1. Ni impurity at the hcp Ru (11-21)[1-100] symmetric tilt GB, substituting for Ru, 2.39 solute atoms per nm²: PBEsol + Landauer transport (remark: the same calculation in r2SCAN missed its lab check on pure metals' clean boundaries; may not be converged) specific resistance added to the clean boundary's 0.062 fΩ m², specific resistance 0.459 fΩ m², mean electron reflection probability 41.8 %, Landauer conductance per area 0.9091 ×10¹⁵ S/m²
2. Mg at the Σ3 (112)[1-10] twin (coherent, symmetric tilt) in bcc W, substituting for W, 2.71 solute atoms per nm²: r2SCAN + Landauer transport (remark: this method missed its lab check on pure metals' clean boundaries; the functionals differ widely on the added resistance; may not be converged) specific resistance added to the clean boundary's 0.448 fΩ m², specific resistance 1.44 fΩ m², mean electron reflection probability 54.7 %, Landauer conductance per area 0.3792 ×10¹⁵ S/m²
3. interstitial N at the Σ5 (310)[001] symmetric tilt grain boundary in θ-CuAl2, 1.1 solute atoms per nm²: LAK + Landauer transport (remark: the same calculation in r2SCAN missed its lab check on pure metals' clean boundaries; may include another fault beside the boundary; may not be converged) specific resistance added to the clean boundary's 0.2 fΩ m², specific resistance 0.724 fΩ m², mean electron reflection probability 39.7 %, Landauer conductance per area 0.5483 ×10¹⁵ S/m²
4. Mo at the Σ9 (221)[1-10] symmetric tilt boundary in face-centred cubic Ir, substituting for Ir, 1.13 solute atoms per nm²: r2SCAN + Landauer transport (remark: this method missed its lab check on pure metals' clean boundaries; may not be converged) specific resistance added to the clean boundary's 0.047 fΩ m², specific resistance 0.682 fΩ m², mean electron reflection probability 57.1 %, Landauer conductance per area 0.8384 ×10¹⁵ S/m²
5. Ru substituting for Ni at the Σ3 (111)[1-10] symmetric tilt grain boundary in CsCl-type NiAl, 1.76 solute atoms per nm²: r2SCAN + Landauer transport (remark: this method missed its lab check on pure metals' clean boundaries; may not be converged) specific resistance added to the clean boundary's 0.109 fΩ m², specific resistance 0.809 fΩ m², mean electron reflection probability 46.6 %, Landauer conductance per area 0.5766 ×10¹⁵ S/m²
6. substitutional Mg on Si sites at the (113) twin boundary in C54 TiSi2, 1.4 solute atoms per nm², with a the shortest axis and c the longest: PBEsol + Landauer transport (remark: the same calculation in r2SCAN missed its lab check on pure metals' clean boundaries; may not be converged) specific resistance added to the clean boundary's 0.15 fΩ m², specific resistance 1.81 fΩ m², mean electron reflection probability 52.0 %, Landauer conductance per area 0.2878 ×10¹⁵ S/m²
7. B at the Σ19 (331)[1-10] symmetric tilt grain boundary in fcc Cu, interstitial, 3.59 solute atoms per nm²: PBEsol + Landauer transport (remark: the same calculation in r2SCAN missed its lab check on pure metals' clean boundaries; may not be converged) specific resistance added to the clean boundary's 0.038 fΩ m², specific resistance 0.290 fΩ m², mean electron reflection probability 25.2 %, Landauer conductance per area 0.8664 ×10¹⁵ S/m²
8. interstitial O at the Σ3 (112)[1-10] symmetric tilt grain boundary in L12 Al3Sc, 0.61 solute atoms per nm²: LAK + Landauer transport (remark: the same calculation in r2SCAN missed its lab check on pure metals' clean boundaries; may not be converged) specific resistance added to the clean boundary's -0.010 fΩ m², specific resistance 1.77 fΩ m², mean electron reflection probability 49.8 %, Landauer conductance per area 0.2816 ×10¹⁵ S/m²
9. Ru replacing Co at the Σ = 9 (221)[1-10] symmetrical tilt grain boundary in C1 (fluorite) CoSi2, 0.79 solute atoms per nm²: LAK + Landauer transport (remark: the same calculation in r2SCAN missed its lab check on pure metals' clean boundaries; may not be converged) specific resistance added to the clean boundary's -0.12 fΩ m², specific resistance 1.94 fΩ m², mean electron reflection probability 61.0 %, Landauer conductance per area 0.3148 ×10¹⁵ S/m²
10. Cu at the Σ3(112)[1-10] symmetric tilt GB in fcc Al, substituting for Al, 1.28 solute atoms per nm²: LAK + Landauer transport (remark: the same calculation in r2SCAN missed its lab check on pure metals' clean boundaries; the solute changed the boundary's structure; may not be converged) specific resistance added to the clean boundary's -0.032 fΩ m², specific resistance 0.319 fΩ m², mean electron reflection probability 30.7 %, Landauer conductance per area 0.9629 ×10¹⁵ S/m²
11. Zn in bcc Mo (at the Σ7 (321)[-111] STGB), substituting for Mo, 1.08 solute atoms per nm²: PBEsol + Landauer transport (remark: the same calculation in r2SCAN missed its lab check on pure metals' clean boundaries; may not be converged) specific resistance added to the clean boundary's 0.092 fΩ m², specific resistance 0.830 fΩ m², mean electron reflection probability 50.6 %, Landauer conductance per area 0.6092 ×10¹⁵ S/m²
12. titanium substituted for silicon at the (101) twin boundary in MnP-structured NiSi, 1.98 solute atoms per nm²: PBEsol + Landauer transport (remark: the same calculation in r2SCAN missed its lab check on pure metals' clean boundaries; a lower structure may exist; may not be converged) specific resistance added to the clean boundary's 0.46 fΩ m², specific resistance 2.07 fΩ m², mean electron reflection probability 56.7 %, Landauer conductance per area 0.2739 ×10¹⁵ S/m²